{"formula": "Fe5PtPd3Ni", "sg": "P4mm", "xc": "PBEsol+DMFT", "largest screened d-shell local moment in the paramagnetic phase [μ_B]": 2.684, "largest unscreened (instantaneous) d-shell local moment [μ_B]": 2.858}
{"formula": "Ga₄Al₃PAs₆", "sg": "R3m", "xc": "SevenNet-0 (machine-learned potential)", "incompressibility [GPa]": 66}